Calculated properties

* cubic nickel zinc antimonide Ni₆ZnSb [Fm3̄m, no. 225]: r²SCAN ΔHf -0.10 eV per atom
* GeV4Se8 [I-4m2]: r²SCAN ΔHf -0.84 eV per atom
* monoclinic barium vanadium oxide BaV₄O₉ [P2/c, no. 13]: r2SCAN+U ΔHf -2.67 eV per atom
* monoclinic scandium niobium oxide ScNb₂O₆ [P2₁/c, no. 14]: r2SCAN+rVV10 ΔHf -3.19 eV per atom
* tetragonal HgCuAgSiTe₄ [I4̄, no. 82]: r²SCAN ΔHf -0.15 eV per atom
* rhombohedral AlSiS [R3̄m, no. 166]: r2SCAN+D4 ΔHf -0.68 eV per atom
* Ca2Sn3O8 [C2/m]: r²SCAN ΔHf -2.34 eV per atom
* monoclinic zinc titanium niobium oxide ZnTiNb₂O₈ [C2/c, no. 15]: r2SCAN+rVV10 ΔHf -2.87 eV per atom